W(110) (clean surface), reaction [CH3O3S]* + Mo(CO)6 → [CH3O3S]Mo(CO)5* + CO at a full inhibitor layer of methanesulfonic acid (bound by MeSO3H → CH3SO3* + ½ H2; 6.1 per nm²), simulation cell cross-section 1.48 nm² by optB88-vdW//r2SCAN+rVV10 (remark: not checked against measurements) -> transition-state energy (relative to the separated reactants) 0.73 eV, activation barrier (from the adsorbed state) 1.20 eV, reaction energy (from the separated reactants to the adsorbed products) 0.30 eV, reaction energy (from the separated reactants to the separated products) 0.52 eV
bare Ru(0001), reaction HfCl4 → HfCl3* + Cl* at a full inhibitor layer of acetic acid (bound by AcOH → C2H3O2* + ½ H2; 7.6 per nm²), 1.57 nm² cell by optB88-vdW//r2SCAN+rVV10 (remark: not checked against measurements; the inhibitors move aside, over an unknown barrier) -> transition-state energy (relative to the separated reactants) 1.45 eV, activation barrier (from the adsorbed state) 1.92 eV, shift of the transition-state energy by the inhibitor (inhibited less uninhibited surface, each at its best site) 3.69 eV, reaction energy (from the separated reactants to the adsorbed products) 0.96 eV